Calculated properties

Au3RbS2 [P-3m1, No. 164], lattice parameters set to CsAu3S2 values by HSE06 → mean nearest-neighbour (NN) spacing 2.590 Å, average distance from the Rb site to its 18 nearest neighbors 4.138 Å
CuIn2 [Fm-3m] by r²SCAN → bulk modulus B 67 GPa
BeTe [P42/mnm] by r2SCAN0 → calculated band gap E_g 3.5 eV; vs measured: BeTe (F-43m): band gap = 2.8 eV (indirect)
LaTi3 [Cmmm] by PBEsol (remark: without LO-TO splitting) → highest-frequency Γ mode without LO–TO splitting 215 cm-1
GaKGe [P63/mmc, No. 194] by SevenNet-0+D3(BJ) (machine-learned potential) → C44 6.92 GPa, polycrystalline Poisson's ratio ν (Hill average) 0.316, longitudinal sound speed in the polycrystalline material 3.437 km/s, transverse elastic wave velocity in the polycrystal 1.783 km/s, elastic Debye temperature θ_D 196.2 K
Y2ScSi6 [P6/mmm] by PET-OMAD-S (machine-learned potential) (remark: without LO-TO splitting) → highest-frequency Γ mode without LO–TO splitting 478 cm-1
RhRu [Pmmn, No. 59] by AM05 → atomic volume 13 Å³/atom
InScN [R-3m, No. 166] by HSE06 → enthalpy of formation -1.0 eV per atom